Calculated properties

- hydroxylated anatase TiO2(001) surface (4.7 terminal OH/nm²), F atom (bonded to Cl, and to Ti of the surface) of intact adsorbed ClF3, adsorbed at a surface density of 0.78 × 10¹⁴ per cm²: r2SCAN+rVV10 (remark: the real surface's full reconstruction is left out; partly dissociated, with a bond stretched by over 18%) internuclear distance of the fluorine-chlorine bond 1.74 Å, bond length between adsorbate F and surface Ti 2.27 Å, height along the surface normal, measured from the adsorbate-free slab's topmost heavy atom 0.4 Å